Computed values

Crystal, Case, Functional, Remark, Result
Cl-passivated Si(001)-(2×1), "reaction Ge (second layer) + Si (top layer) → Ge (top layer) + Si (second layer) (direct exchange between the top two layers; the two bonded atoms swap places directly, with no adatom or vacancy to help), 2.36 nm² surface cell", r2SCAN+rVV10, not checked against measurements, "activation energy 3.58 eV; Ea,rev 3.23 eV"
OH-terminated amorphous InGaZnO4 (6.9 OH/nm²), "reaction O-H* + In(acac)3 → O-In(acac)2* + Hacac (first ligand exchange), 1.16 nm² surface cell", ωB97M-V//r2SCAN+rVV10, r2SCAN+rVV10 missed its lab check on barriers; crowded by its periodic images; one patch of a glass that a learned potential made, Ea from the adsorbed state 0.58 eV; ETS − E(separated reactants) -1.42 eV; reverse reaction barrier relative to the adsorbed product state 0.03 eV
otherwise H-covered Ge(110), "reaction SiCl4(g) → SiCl3* + Cl* (dissociative adsorption) at two bonded surface atoms (bare Ge and bare Ge), 1.36 nm² cell", r2SCAN+rVV10, this method missed its lab check on barriers, "Ea from the adsorbed state 0.60 eV; ETS − E(separated reactants) 0.24 eV; Ea,rev 1.73 eV; overall reaction barrier, maximum energy rise from any state to a subsequent state 0.60 eV"
"Si(100)-(2×1), with one H on each dimer atom, carrying the product of Mo(CO)6 → Mo(CO)5* + CO", "reaction Mo(CO)5* + H2 → Mo(CO)4(H2)* + CO, 1.18 nm² supercell", optB88-vdW//r2SCAN+rVV10, not checked against measurements; a lower path may exist; the ligand could probably leave far faster unaided, activation barrier relative to the adsorbed state 1.55 eV; energy of the transition state with respect to the separated reactants 1.45 eV
clean Ge(001)-2x1, "reaction As (adatom) + Ge (top layer) → As (top layer) + Ge (adatom) (an adatom's exchange into the top layer), 2.56 nm² surface cell", HSE06-D3(BJ)//r2SCAN+rVV10, not checked against measurements; its electronic state is in doubt, "activation energy 0.89 eV; Ea,rev 0.93 eV"
α-cristobalite SiO2(101) with single silanols (one OH per surface Si) at 4.9 per nm², "reaction O-SiMe2(NMe2)* + H2O → O-SiMe2(OH)* + HNMe2 (co-reactant's ligand exchange; following O-H* + SiMe2(NMe2)2 → O-SiMe2(NMe2)* + HNMe2; the grafted Si is bonded to one O of the surface), 1.63 nm² surface cell", r2SCAN+rVV10, this method missed its lab check on barriers; a higher saddle may lie on the way, Ea from the adsorbed state 0.89 eV; ETS − E(separated reactants) 0.14 eV; reverse reaction barrier relative to the adsorbed product state 0.60 eV
amorphous HfO2 with 6.7 OH per nm², "reaction O-H* + HfCp2Cl2 → O-Hf(C5H5)Cl2* + CpH (HfCp2Cl2 = dichlorobis(cyclopentadienyl)hafnium), 1.19 nm² cell", rev-vdW-DF2//r2SCAN+rVV10, r2SCAN+rVV10 missed its lab check on barriers; one patch of a glass that a learned potential made, activation barrier relative to the adsorbed state 0.75 eV; energy of the transition state with respect to the separated reactants -0.42 eV
hydroxylated wurtzite ZnO(0001) with 5.6×10¹⁴ cm⁻² bridging OH groups, "reaction O-H* + ZnMe2 → O-ZnMe* + CH4 (first ligand exchange), 1.08 nm² surface cell", rev-vdW-DF2//r2SCAN+rVV10, r2SCAN+rVV10 missed its lab check on barriers; a higher saddle may lie on the way; the polar slab has an unscreened field; the saddle covers only a later part of the step, barrier height with respect to the start of the path 0.47 eV; ETS − E(separated reactants) -0.43 eV; reverse reaction barrier relative to the adsorbed product state 0.93 eV
(0001) face of beta-Si3N4 carrying 6.0 NH2 and 6.0 NH groups per square nanometer, "etch step (*N)2(*NH)Ge(NH2) + HF(g) → (*N)2(*NH)GeF + NH3(g) (HF replacing NH2; Ge in place of the reacting Si atom), 1.50 nm² surface cell", r2SCAN+rVV10, this method missed its lab check on barriers; a higher saddle may lie on the way; the saddle covers only a later part of the step, Ea (from the adsorbed state) 0.92 eV; energy of the transition state with respect to the infinitely separated reactants 0.10 eV
Mo(110) (clean surface), "reaction Mo(NMe2)4 → C8H23MoN4* + H* (by C-H scission; Mo(NMe2)4 = tetrakis(dimethylamido)molybdenum) at a full inhibitor layer of acetic acid (bound by AcOH → C2H3O* + O* + ½ H2; 3.9 per nm²), 1.54 nm² supercell", r2SCAN+rVV10, "not checked against measurements; an unconfirmed saddle; the adsorbed precursor is ionized, so this holds only at about one per cell", activation barrier relative to the adsorbed state 1.27 eV
clean NiAl (110) facet, "reaction Hf(NMe2)4 → Hf(NMe2)3* + NMe2* (Hf(NMe2)4 = tetrakis(dimethylamido)hafnium), 0.92 nm² supercell", optB88-vdW//r2SCAN+rVV10, r2SCAN+rVV10 missed its lab check on barriers; crowded by its periodic images; the saddle may be that of another motion, activation barrier relative to the adsorbed state 0.77 eV; energy of the transition state with respect to the separated reactants -1.60 eV
"H-containing amorphous SiBCN (8 at.% H, simulated as Si28B24N54C8H10)", "reaction B-N + H2O → B-OH + H-N of one molecule with one B-N bond, at the bond with the lowest-energy activated complex found", rev-vdW-DF2 on r2SCAN+rVV10 geometries, "barely checked against measurements; the glass is a bond-switching model; this glass's gap and easiest reactions may be those of defects; probably about 0.2 eV too low, to judge by coupled cluster on molecules; the attacked bond doesn't fully break; includes the molecule's move from another atom, where it may react more easily", activation barrier ΔE‡ referenced to the molecule's most stable precursor state at the bond 0.80 eV